Calculated properties

Compound  Space group  Case  Theory  Result  experimental value
C3GeSi2  P3m1, trigonal  -  rev-vdW-DF2  unit cell dimension a 2.841 Å; unit cell dimension c 10.07 Å; ρ_calc 3.890 g cm⁻³; mean NN distance 1.829 Å  -
Cl2Sb2ScTa  P2/m, monoclinic  at 8 GPa  PBE+D3(BJ)  unit cell dimension a 6.165 Å; lattice parameter b 3.047 Å; unit cell dimension c 6.432 Å; ρ_calc 7.443 g cm⁻³; mean NN distance 2.588 Å; shortest Cl nearest-neighbour distance 2.480 Å  -
copper (Cu)  -  -  DFT (PBEsol)  unit cell dimension a 3.566 Å; ρ_calc 9.307 g cm⁻³; mean NN distance 2.522 Å; shortest Cu nearest-neighbour distance 2.522 Å; first-shell Cu bond distance (max.) 2.522 Å  a = 3.615 Å (ccp), density = 8.933 g/cm³ (fcc, 293 K, X-ray)
BAlNP  Pmc21  -  DFT (PBEsol)  unit cell dimension a 3.222 Å; lattice parameter b 5.719 Å; unit cell dimension c 5.000 Å; ρ_calc 2.984 g cm⁻³; mean NN distance 1.774 Å  -
S2TaTe2W  Cm, monoclinic  +3% uniaxial strain along [010]  r2SCAN+D3(BJ)  unit cell dimension a 12.98 Å; lattice parameter b 3.536 Å; unit cell dimension c 5.919 Å; ρ_calc 8.450 g cm⁻³; mean NN distance 2.533 Å; shortest W nearest-neighbour distance 2.415 Å  -
HfO2  P42/nmc  -2% biaxial strain in the (110) plane  DFT (PBE)  unit cell dimension a 3.567 Å; unit cell dimension c 5.124 Å; ρ_calc 10.72 g cm⁻³; mean NN distance 2.063 Å; shortest Hf nearest-neighbour distance 2.063 Å; first-shell Hf bond distance (max.) 2.063 Å  unstrained HfO2 (phase not stated): density = 10.108 g/cm³ (X-ray diffraction)
In3GaPSb2As  Pmm2  -3% uniaxial strain along [001]  DFT (PBEsol)  unit cell dimension a 4.382 Å; lattice parameter b 8.815 Å; unit cell dimension c 5.974 Å; ρ_calc 5.495 g cm⁻³; mean NN distance 2.573 Å; shortest Ga nearest-neighbour distance 2.537 Å  -
21R-carborundum  R3m, rhombohedral  +1.5% uniaxial strain along [0001]  DFT (PBE)  unit cell dimension a 3.091 Å; unit cell dimension c 53.94 Å; ρ_calc 3.132 g cm⁻³; mean NN distance 1.899 Å; shortest C nearest-neighbour distance 1.898 Å; first-shell C bond distance (max.) 1.925 Å  unstrained SiC (21R, R3m): a = 3.08, c = 52.89 Å; unstrained SiC (phase not stated): density = 3160 kg/m³ (293 K, high purity)
AlInO3  Imma, orthorhombic  +1% biaxial strain in the (010) plane  DFT (PBE)  unit cell dimension a 5.362 Å; lattice parameter b 7.542 Å; unit cell dimension c 5.160 Å; ρ_calc 6.041 g cm⁻³; mean NN distance 1.970 Å; shortest O nearest-neighbour distance 1.925 Å  -
NiPtAsI  P3m1  at 4 GPa  DFT (PBE)  unit cell dimension a 3.783 Å; unit cell dimension c 6.172 Å; ρ_calc 9.889 g cm⁻³; mean NN distance 2.555 Å; shortest I nearest-neighbour distance 2.679 Å; first-shell I bond distance (max.) 2.679 Å  -
InAlAsSb  Pmm2  -0.5% biaxial strain in the (001) plane  DFT (PBE)  unit cell dimension a 4.323 Å; lattice parameter b 4.365 Å; unit cell dimension c 6.215 Å; ρ_calc 4.792 g cm⁻³; mean NN distance 2.608 Å; shortest Al nearest-neighbour distance 2.540 Å  -
CoPdSi2  P21, monoclinic  -  DFT (PBE)  unit cell dimension a 4.640 Å; lattice parameter b 4.663 Å; unit cell dimension c 4.654 Å; ρ_calc 7.309 g cm⁻³; mean NN distance 2.400 Å; angle β between the conventional lattice vectors a and c 91.84 °  -